Calculated properties

Task: estimate the PBEsol result for a hafnium atom occupying a zirconium lattice site in AgCuZr [P6̄m2, no. 187] (site fraction 1/12).
Answer: density of states N(E) averaged over approximately E_F ± 0.4 eV 0.636 states/eV per atom

Q: What does r²SCAN+rVV10 give for an aluminum atom occupying a cobalt lattice site (next to 9 Co and 3 Ni) in Co₃Cu₂Ni₂ [R3m, no. 160] (x_Al = 8.33%)?
A: The density of states N(E) averaged over approximately E_F ± 0.4 eV is 0.839 states/eV per atom, the spin polarization near the Fermi level is -62.80 %, the total magnetization of the cell is 24.3 Bohr magnetons and the largest local spin magnetic moment μ_spin is 1.952 Bohr magnetons.

Task: estimate the r²SCAN result for Al₃GaNi₂Y₂ [Cm, no. 8].
Answer: density of states N(E) averaged over approximately E_F ± 0.4 eV 0.404 states/eV per atom, Voigt–Reuss–Hill shear modulus 61.73 GPa, Young's modulus (Voigt–Reuss–Hill average) 152.9 GPa, mixing energy relative to YNiGa₂ and YNiAl₂ in the Cmcm structure -1.060 meV atom⁻¹, Hill-averaged Poisson ratio 0.239 and polycrystalline P-wave velocity 5.843 km s⁻¹

Task: estimate the optPBE-vdW result for a neutral native bismuth interstitial in BiIr₂O₆ [P3̄1m, no. 162] (27-atom simulation cell) (remark: not the ground state).
Answer: density of states N(E) averaged over approximately E_F ± 0.4 eV 0.595 states/eV per atom, spin polarization near the Fermi level -9.53 %, total magnetization of the cell 2.588 Bohr magnetons and largest local spin magnetic moment μ_spin 0.429 Bohr magnetons

Q: What does TASK give for a neutral gold vacancy defect in AuC₂SiTa₄ [P6̄m2, no. 187] (32-atom simulation cell)?
A: The density of states N(E) averaged over approximately E_F ± 0.4 eV is 0.391 states/eV per atom.

Task: estimate the PBEsol result for a gallium atom occupying a silicon lattice site in Al₃Ca₄Si [Pmm2, no. 25] (site fraction 1/4).
Answer: density of states N(E) averaged over approximately E_F ± 0.4 eV 0.615 states/eV per atom

Q: What does HSE12s give for a carbon atom occupying a nitrogen lattice site (next to 4 Hf and 2 Zr) in Hf₂N₅NbZr₂ [I4mm, no. 107] (site fraction 1/25)?
A: The density of states N(E) averaged over approximately E_F ± 0.4 eV is 0.250 states/eV per atom.

Q: What does r²SCAN give for AgAuInPd [I4̄m2, no. 119]?
A: The density of states N(E) averaged over approximately E_F ± 0.4 eV is 0.344 states/eV per atom, the Voigt–Reuss–Hill shear modulus is 25.37 GPa, the Young's modulus (Voigt–Reuss–Hill average) is 71.44 GPa, the elastic stiffness c11 is 152.8 GPa, the elastic stiffness c12 is 105.0 GPa and the elastic stiffness c13 is 126.0 GPa.

Task: estimate the r²SCAN+SOC result for Ag₃Au₂Y₃ [P31m, no. 157].
Answer: density of states N(E) averaged over approximately E_F ± 0.4 eV 0.584 states/eV per atom

Q: What does PBEsol give for a neutral N interstitial in Sc8PTe3S3 [R-3m] (30-atom cell)?
A: The density of states N(E) averaged over approximately E_F ± 0.4 eV is 0.530 states/eV per atom.

Task: estimate the rev-vdW-DF2 result for Mo2O2I7Cl [P1].
Answer: density of states N(E) averaged over approximately E_F ± 0.4 eV 0.543 states/eV per atom

Q: What does r²SCAN give for neutral antisite silver on the platinum sublattice in AgPt₂Sn₄ [R3̄m, no. 166] (28-atom simulation cell)?
A: The density of states N(E) averaged over approximately E_F ± 0.4 eV is 0.346 states/eV per atom.

Task: estimate the HISS result for a phosphorus atom occupying a carbon lattice site in AlC₂GaTa₄ [P6̄m2, no. 187] (site fraction 1/8).
Answer: density of states N(E) averaged over approximately E_F ± 0.4 eV 0.295 states/eV per atom

Task: estimate the r²SCAN+D3(BJ) result for BiHf₂Ni₂Sb [C2/m, no. 12] (remark: doubtful: the average over energy may be far from the value at the Fermi level itself, and can even change the other way).
Answer: density of states N(E) averaged over approximately E_F ± 0.4 eV 0.540 states/eV per atom

Task: estimate the HSE06 result for Ga₅PbPdRu₅ [P1, no. 1] (long dopant–dopant distance).
Answer: density of states N(E) averaged over approximately E_F ± 0.4 eV 0.275 states/eV per atom

Task: estimate the HSE06 result for a carbon atom occupying a nitrogen lattice site (site 2 of 3) in Hf₃N₆TiZr₂ [P3̄m1, no. 164] (site fraction 1/24).
Answer: density of states N(E) averaged over approximately E_F ± 0.4 eV 0.271 states/eV per atom

Q: What does optB88-vdW give for Ga₄Nb₂Ti [I4/mmm, no. 139]?
A: The density of states N(E) averaged over approximately E_F ± 0.4 eV is 0.434 states/eV per atom.

Q: What does mBEEF give for a neutral Ti-on-Cr antisite in Ti4CrCN4 [R-3m] (40-atom cell)?
A: The density of states N(E) averaged over approximately E_F ± 0.4 eV is 0.375 states/eV per atom, the spin polarization near the Fermi level is -5.42 %, the total magnetization of the cell is 5.566 Bohr magnetons and the largest local spin magnetic moment μ_spin is 2.565 Bohr magnetons.

Task: estimate the optB88-vdW result for AsBGaSb [Pmm2, no. 25].
Answer: density of states N(E) averaged over approximately E_F ± 0.4 eV 0.076 states/eV per atom

Task: estimate the r²SCAN+rVV10 result for a neutral tantalum vacancy defect (next to 1 S and 5 Se) in Hf₃S₂Se₈Ta₂ [Cm, no. 8] (30-atom simulation cell).
Answer: density of states N(E) averaged over approximately E_F ± 0.4 eV 0.246 states/eV per atom

Q: What does r²SCAN give for Ag substituting for Mg in MgSc2Au [P4/mmm] (1 in 8)?
A: The density of states N(E) averaged over approximately E_F ± 0.4 eV is 0.609 states/eV per atom.

Task: estimate the mBEEF result for a neutral Mg vacancy in MgIrRhAl [F-43m] (32-atom cell).
Answer: density of states N(E) averaged over approximately E_F ± 0.4 eV 0.396 states/eV per atom

Q: What does r²SCAN give for a neutral niobium vacancy defect (14-fold site) in CNb₆P₂ [C2/m, no. 12] (27-atom simulation cell)?
A: The density of states N(E) averaged over approximately E_F ± 0.4 eV is 0.463 states/eV per atom.

Task: estimate the PBEsol result for Re₈Sc₃U [P3m1, no. 156].
Answer: density of states N(E) averaged over approximately E_F ± 0.4 eV 1.124 states/eV per atom, spin polarization near the Fermi level 10.57 % and largest local spin magnetic moment μ_spin 0.826 Bohr magnetons